First-principles data

Crystal & Space group & Case & Theory & Mean distance from Ni to its 10 nearest neighbours [Å] \\
\hline
NiPtPd2Si4 & P-1 & 2 + 2 superlattice & PBE & 2.593 \\